DFT results

La5CSe4 (No. 79) by SevenNet-0 (machine-learned potential) -> volume 27.0 Å³ per atom
Ir5Pd (No. 164) by MACE-MPA-0 (machine-learned potential) -> volume 14.5 Å³ per atom
InBiS2 (No. 166), +2.4% biaxial strain parallel to (0001) by MACE-MPA-0 (machine-learned potential) -> volume 27.1 Å³ per atom
PoBiBr (P3m1) by rev-vdW-DF2 -> volume 35.8 Å³ per atom
CoPd2Ni9 (I4/mmm), I4/mmm order with 67% unlike pairs by DFT (PBEsol) -> volume 11.2 Å³ per atom
Ti2PSb (P63/mmc), +1% uniaxial strain along [11-20] by HSE06 hybrid DFT -> volume 17.7 Å³ per atom
RbTlHg2Sb2 (No. 164) by r2SCANh -> volume 34.8 Å³ per atom
SrCaNI (No. 166) by DFT-LDA -> volume 23.0 Å³ per atom
HfZrTiSnS8 (No. 10) by rev-vdW-DF2 -> volume 21.7 Å³ per atom
IrCuAl6 (No. 187) by DFT (PBEsol) -> volume 15.2 Å³ per atom
In4Ga2Se5S (No. 156), under 2 GPa by PET-OMat-S+D3(BJ) (machine-learned potential) -> volume 25.6 Å³ per atom
C5H3Br2N (No. 42) by DFT-LDA -> volume 13.0 Å³ per atom